Simulation summary

O3-type sodium chromium oxide / spin-polarised G₀W₀@HSE06 (with PBE+U's spin-orbit coupling added) / exchange splitting of the conduction band minimum from G0W0 on top of HSE06 including spin-orbit coupling: 0.00 eV / G0W0(HSE06) quasiparticle gap including SOC: 5.68 eV / energy of the lowest unoccupied d state above the CBM (G0W0 on HSE06, with SOC): 0.00 eV
AgNiF3 in Cmcm / spin-polarised G₀W₀@HSE06 (with PBE+U's spin-orbit coupling added) / exchange splitting of the conduction band minimum from G0W0 on top of HSE06 including spin-orbit coupling: 0.00 eV / G0W0(HSE06) quasiparticle gap including SOC: 5.26 eV / energy of the lowest unoccupied d state above the CBM (G0W0 on HSE06, with SOC): 2.27 eV
MnO2 in I4/m / spin-polarised G₀W₀@HSE06 (with PBE+U's spin-orbit coupling added) / exchange splitting of the conduction band minimum from G0W0 on top of HSE06 including spin-orbit coupling: 0.00 eV / G0W0(HSE06) quasiparticle gap including SOC: 3.26 eV / energy of the lowest unoccupied d state above the CBM (G0W0 on HSE06, with SOC): 0.00 eV